First-principles data

Task: estimate the PBEsol result for ScPd2Be2 [#139].
Answer: V/N 13.8 Å³/atom

Task: estimate the r2SCAN result for AcTaSiO6 [P312].
Answer: enthalpy of formation -3.27 eV/atom

Task: estimate the r2SCAN+rVV10 result for Tl4I3Br [#229].
Answer: density 7.52 g/cm³, energy above the convex hull of competing phases 18 meV atom⁻¹ and cohesive energy 2.67 eV/atom

Q: What does r2SCAN give for InOI [Pca21]?
A: The highest hole effective mass in any crystal direction is 17.35 m0, the VB1–VB2 splitting at the VBM is 0.30 eV, the minimum CB to CB+1 separation ΔE_min around the CBM is 1.87 eV, the closest approach in energy of the top valence band to the next lower band around the VBM is 0.20 eV, the abs(Ec↑ − Ec↓) is 0.00 eV and the absolute VBM offset between spin channels is 0.00 eV.